According to r2SCAN molecular dynamics, the recoil ejection of GeH from the surface of dimerized Ge(100) (2×1) with a single H chemisorbed on every dimer atom (GeH group with 3 Ge–Ge bonds to the solid and its Ge at 1.45 Å below the outermost atom, launched as a whole with 8.04 eV along the outward normal, 1.28 nm² surface cell, T = 0 K, single trajectory) has a peak restoring force F_max on GeH of 3.95 eV/Å, a height gain of the GeH at peak restoring force of 1.08 Å, an outgoing polar angle θ_out of GeH at the point of escape of 36 deg, a lateral center-of-mass kinetic energy of GeH upon detachment from the surface of 0.42 eV, an internal kinetic energy E_kin,int of GeH on clearing the surface of 0.14 eV and a lattice kinetic energy as the departing GeH clears the slab of 0.40 eV.